Computed values

When RbAuF6 (R-3) is calculated with PBEsol+D3(BJ), the volume is 15.2 A^3/atom. When Y2IrCo3 (R-3m, rhombohedral) is calculated with hybrid DFT (HSE06), the net magnetization is 0.73 μB per atom. We ran DFT (r2SCAN) on Pb2CSn (Ama2, orthorhombic) (+0.5% biaxial strain in the (001) plane) and found that its volume is 26.4 A^3/atom. When Al2TaC2 (C2/c) is calculated with DFT-PBEsol, the Debye temperature derived from elastic moduli is 485.4 K. We ran rev-vdW-DF2 on HfTi2SSe5 (P3m1, trigonal) and found that its volume is 22.1 A^3/atom. We ran hybrid DFT (HSE06) on CsRb3Cd4O2S4 (P1, triclinic) (remark: doubtful: it includes the strain energy of another functional's geometry) and found that its enthalpy of formation is -1.05 eV per atom. We ran hybrid DFT (HSE06) on TiNbMo2O6 (R3, rhombohedral) (at 5 GPa) and found that its highest spin moment of any atom is 1.954 μB. We ran DFT (r2SCAN) on NaYV3O8 (P3m1, trigonal) and found that its highest spin moment of any atom is 1.030 μB. We ran hybrid DFT (HSE06) on Ba2NiI (P2_1/m, monoclinic) and found that its computed bandgap is 0.00 eV. When Hf2NbMn3 (R-3m, rhombohedral) is calculated with DFT-PBEsol, the polycrystalline transverse sound velocity is 2.223 km/s and the Debye temperature derived from elastic moduli is 302.0 K. We ran r2SCAN+D3(BJ) on ZrTa2S2Se4 (P3m1, trigonal) and found that its volume is 22.9 A^3/atom. We ran M06-SX on Cr2NbWN4 (P3m1, trigonal) and found that its computed bandgap is 0.00 eV. We ran DFT (r2SCAN) on SrFeN2 (Cmce, orthorhombic) (+0.75% biaxial strain in the (100) plane) and found that its volume is 14.1 A^3/atom. When Y6WS12 (R-3) (-1.6% biaxial strain in the (0001) plane) is calculated with DFT-PBEsol, the volume is 22.0 A^3/atom. We ran SCAN on Rb2O (rubidium oxide) (I4_1/amd, tetragonal) and found that its computed bandgap is 0.00 eV. When Sc3VC2P2 (P-3m1, trigonal) is calculated with DFT-PBEsol, the density of electronic states g(E) within roughly 0.4 eV on either side of the Fermi level is 0.422 states/eV per atom. When trirutile Ta2VO6 (+3% biaxial strain in the (001) plane, other dimensions held) is calculated with DFT (r2SCAN) (remark: not the ground state), the highest spin moment of any atom is 2.500 μB, the median of the energy distribution of optical transitions is 5.206 eV, the E(ε) − E(0) is 27.22 meV/atom and the ⟨σ∥⟩ (tension positive) is 12.00 GPa. When LiIrS2 (P-3m1, trigonal) is calculated with DFT (LDA) (remark: doubtful), the εs is 16.8. We ran hybrid DFT (HSE06) on Li5HF4 (R-3m, rhombohedral) (+4.5% biaxial strain in the (0001) plane) and found that its εzz (z normal to the (0001) plane) is -1.447 %. When Be2Si2P3As (C2) is calculated with PET-OMAD-S (machine-learned potential) (remark: without LO-TO splitting), the highest-frequency Γ mode without LO–TO splitting is 596 1/cm. When La2PbSnO6 (R3, rhombohedral) is calculated with hybrid DFT (HSE06), the volume is 16.3 A^3/atom. We ran SevenNet-0+D3(BJ) (machine-learned potential) on BeCdSiO4 (I-4) (on the lattice of BeCdGeO4) and found that its polycrystalline shear modulus in the Voigt-Reuss-Hill approximation is 51.14 GPa, its E_VRH is 127.1 GPa, its C11 is 172.5 GPa, its C12 is 60.18 GPa, its C13 is 56.69 GPa and its C33 is 89.63 GPa. When Ga4AlP5 (I-4m2) (at 4.5 GPa) is calculated with hybrid DFT (HSE06), the computed minimum direct band gap is 2.205 eV and the median of the energy distribution of optical transitions is 5.582 eV. When Sr2PdPt5Al4 (Cmmm, orthorhombic) is calculated with DFT (LDA), the computed bandgap is 0.00 eV. We ran MS1 on Fe2NiSi (P4/mmm, tetragonal) and found that its density of electronic states g(E) within roughly 0.2 eV on either side of the Fermi level is 0.478 states/eV per atom, its average Fermi velocity is 2.999 10⁵ m/s, its spin polarization around the Fermi energy is -2.14 % and its highest spin moment of any atom is 2.204 μB. When YGeTaO6 (P312, trigonal) (-2% biaxial strain in the (0001) plane) is calculated with DFT (r2SCAN) (remark: doubtful), the harmonic average of the effective mass of holes over crystal directions is 2.119 m_e. We ran DFT-PBEsol on AuSn (R-3m, rhombohedral) and found that its polycrystalline longitudinal elastic wave velocity vl is 2.786 km/s, its polycrystalline transverse sound velocity is 1.125 km/s and its Debye temperature derived from elastic moduli is 134.7 K. When HfCuIn (P-62m) is calculated with SevenNet-0 (machine-learned potential) (remark: doubtful: it relaxed to a cell whose proportions differ from the given one's by over 8%), the lowest zone-center optical phonon frequency (negative if imaginary) is 39.77 1/cm. When Ca2MgAuN (P4/mmm, tetragonal) (on the lattice of Ca2MgZnN) is calculated with r2SCAN+SOC, the density of electronic states g(E) within roughly 0.2 eV on either side of the Fermi level is 0.391 states/eV per atom. We ran hybrid DFT (HSE06) on ordered Mg0.875Zn0.125 (P-6m2, hexagonal) (remark: doubtful) and found that its density of electronic states g(E) within roughly 0.2 eV on either side of the Fermi level is 0.321 states/eV per atom. We ran DFT-PBEsol on AgYPo2 (Imma) and found that its enthalpy of formation is -0.55 eV per atom. We ran DFT-PBEsol on Co2Ag2Ir3 (Cm, monoclinic) (-1.6% biaxial strain in the (001) plane) and found that its density of electronic states g(E) within roughly 0.2 eV on either side of the Fermi level is 1.129 states/eV per atom, its spin polarization around the Fermi energy is -11.35 %, its highest spin moment of any atom is 1.643 μB, its E(ε) − E(0) is 6.520 meV/atom and its ⟨σ∥⟩ (tension positive) is -4.909 GPa.